Simulation summary

alpha-NiMoO4 [C2/m], Cr substituting for Ni (site 2 of 2), 1 in 4; r²SCAN; substitution energy E_sub: -1.65 eV
hexagonal lutetium trihydride, neutral H vacancy defect (Vac_H) (next to 6 H and 3 Lu), 24-atom cell; OFR2 (remark: doubtful); cell spin magnetic moment: 0.125 μ_B; max. atomic spin moment ms: 0.020 μ_B
Li2ZnSi [P6_3/mmc], (0001) surface plane, 12.2 Å film; r²SCAN; electron work function: 2.24 eV
Sr2GeAsSb [P-1], substitutional Ga on the Ge site (Ga_Ge), 1 in 6; HSE06; substitution energy E_sub: -0.32 eV
Sc4Zr5 [I4/mmm]; PET-OMAD-S (machine-learned potential); elastic constant C44: 40.87 GPa; isotropic Poisson ratio (VRH): 0.323; aggregate compressional wave velocity VP: 4.396 km/s; transverse wave speed cT in a polycrystalline solid: 2.248 km/s; θD from elastic constants: 264.9 K
SrPb2Te3 [P-3m1]; SOGGA; hole effective mass (harmonic mean over directions): 0.226 mₑ; Hill-averaged shear modulus GH: 23.70 GPa; aggregate Young's modulus Y (VRH): 59.98 GPa; elastic constant C11: 72.34 GPa; elastic constant C12: 19.95 GPa
FeBi2F8 [C2/m], (110) surface, 11.5 Å film; BEEF-vdW; ionization energy: 4.73 eV
La3CoAl3Sn2 [P-62m], (10-10) surface, 19.2 Å film; HSE12s (remark: doubtful: it includes the strain energy of another functional's geometry); surface energy γ: 0.93 J m-2
RbAu2PSe4 [I222], (010) surface plane, 16.0 Å film; r²SCAN; calculated E_gap: 1.72 eV
SnGe2 [Imma], (100) surface plane, 8.4 Å film, hydrogen-capped; optB88-vdW; electron affinity χ: 3.92 eV
iron(II,III) oxide (Fe3O4) [I4_1/amd], substitutional Si on the Fe site (Si_Fe) (4-fold site), 1 in 12; r²SCAN (remark: doubtful: two programs disagree under PBEsol); substitution energy E_sub: -3.66 eV
gallium(III) sulfide (Ga2S3), substitutional Zn on the Ga site (Zn_Ga) (6-fold site) in a sheet, 1 in 16; r²SCAN (remark: doubtful); electron work function: 6.93 eV
CaScSe2 [P4/nmm], (100) surface, 6.0 Å film; r²SCAN; surface energy γ: 0.90 J m-2
SrMgIn2Al [I-4m2], Cd substituting for Mg, 1 in 5; TM (remark: doubtful: it includes the strain energy of another functional's geometry); substitution energy E_sub: 0.12 eV
Ni8SnAs2 [P-1], (100) surface plane, 12.3 Å film; r²SCAN; surface energy γ: 1.42 J m-2
Hf4Zr3Ti [Pmn21], Na substituting for Zr (site 1 of 2), 1 in 12; r²SCAN+SOC (remark: doubtful: it includes the strain energy of another functional's geometry); substitution energy E_sub: 2.04 eV
iridium monosilicide (IrSi) [P2_1/c], (010) surface plane, 15.9 Å film; r²SCAN; average nearest-neighbour interatomic distance: 2.393 Å; extent of the slab's atomic coordinates along the surface normal: 14.24 Å; minimum distance between any two atoms: 2.314 Å
Sc4C2SSe [P-6m2], (11-20) surface plane, 8.6 Å film; PBEsol; surface energy γ: 1.73 J m-2
Sc3Hf5P8 [R-3m], substitutional Cl on the P site (Cl_P) (next to 4 Hf and 2 Sc), 12.5% Cl; MN15-L; density of states N(E) averaged over approximately EF ± 0.4 eV: 0.288 states/eV per atom
CsRbAuCl [R3m], (11-20) surface plane, 14.4 Å film; HSE06; surface energy γ: 0.17 J m-2
Mg2BiN [R-3m], neutral Mg antisite on the Bi site (Mg_Bi), 28-atom cell; SOGGA11; density of states N(E) averaged over approximately EF ± 0.4 eV: 0.152 states/eV per atom
ordered SnS0.2Se0.8 [C2/m]; LDA (remark: doubtful: it includes the strain energy of another functional's geometry); E_form: -0.50 eV/atom
La2WMoC3 [Cm], (010) surface plane, 5.1 Å film; PET-OMAD-S (machine-learned potential); surface energy γ: 1.72 J m-2
CsScCdCl6 [P312], (11-20) surface plane, 13.3 Å film; r²SCAN; calculated E_gap: 3.80 eV
TiSn3S4Se4 [C2], substitutional P on the Se site (P_Se) (site 1 of 2), 1 in 8; r²SCAN; calculated maximum gap around the Fermi energy: 0.226 eV; calculated energy separation between the highest filled and lowest empty states: 0.000 eV
Cu2Al, (001) film, about 11 Å thick, with In for the outermost Al; LDA (VWN); density of states N(E) averaged over approximately EF ± 0.2 eV: 0.348 states/eV per atom
La2Pt3InGe4 [P-4m2]; r²SCAN; unit-cell edge length a: 4.372 Å; lattice parameter c: 10.60 Å
BaPd2S4 [P2_1/m], substitutional Sb on the S site (Sb_S) (next to 1 S), 1 in 16; PBEsol; cell spin magnetic moment: 1 μ_B; max. atomic spin moment ms: 0.227 μ_B
MgCo6P4 [P-6m2], substitutional Sb on the P site (Sb_P) (9-fold site), 1 in 12; r²SCAN; density of states N(E) averaged over approximately EF ± 0.4 eV: 0.587 states/eV per atom
Sc4RuCu2Ga [R-3m]; PBEsol; density of states N(E) averaged over approximately EF ± 0.2 eV: 0.567 states/eV per atom; Hill-averaged shear modulus GH: 49.96 GPa; aggregate Young's modulus Y (VRH): 129.8 GPa; elastic constant C11: 179.2 GPa; elastic constant C12: 81.80 GPa; elastic constant C13: 61.80 GPa
ZrW2MoN2 [P4mm], substitutional B on the N site (B_N) (next to 1 Mo and 5 W), 6.25% B; HSE06; density of states N(E) averaged over approximately EF ± 0.4 eV: 0.414 states/eV per atom
Rh4Zn3Sb [I4/mmm], Pb substituting for Sb, 1 in 4; SevenNet-l3i5 (machine-learned potential); substitution energy E_sub: 0.95 eV